At the r²SCAN+U level, monoclinic AlFeO$_3$ (space group C2/m) shows a formation energy of -2.50 eV atom⁻¹.